First-principles data

formula	case	theory	ionization energy [eV]
Li2KSb	(010) thin film, ca. 14 Å thick, in the ordered crystal's own setting, outermost Li sites occupied by Ag	HISS+SOC	3.92